orthorhombic GeSbTe4Y (Pnma), temperature: 900, bands: hse06, carriers: holes, doping: 19 by AMSET without the carriers' screening of phonons (r²SCAN's bands fitted to HSE06's, with spin-orbit coupling) → AMSET hole drift mobility at T = 900 K 26 cm² V⁻¹ s⁻¹, hole drift mobility along the second-best axis at T = 900 K from AMSET 23 cm² V⁻¹ s⁻¹, relative contribution of polar optical phonons to hole scattering in the pure crystal at 900 K 94 %, intrinsic hole–polar-phonon scattering rate at 900 K 155.0 per ps, AMSET carrier mobility at a p-type doping level of 10¹⁹ cm⁻³ and T = 900 K 25 cm² V⁻¹ s⁻¹, σ (p = 10¹⁹ cm⁻³, 900 K, AMSET) 44 S/cm
orthorhombic Al2Ba3Sb4 (Pnnm), temperature: 900, bands: hse06, carriers: holes, doping: 19 by AMSET without the carriers' screening of phonons (r²SCAN's bands fitted to HSE06's, with spin-orbit coupling) → AMSET hole drift mobility at T = 900 K 15 cm² V⁻¹ s⁻¹, hole drift mobility along the second-best axis at T = 900 K from AMSET 8 cm² V⁻¹ s⁻¹, relative contribution of polar optical phonons to hole scattering in the pure crystal at 900 K 92 %, intrinsic hole–polar-phonon scattering rate at 900 K 211.0 per ps, AMSET carrier mobility at a p-type doping level of 10¹⁹ cm⁻³ and T = 900 K 14 cm² V⁻¹ s⁻¹, σ (p = 10¹⁹ cm⁻³, 900 K, AMSET) 23 S/cm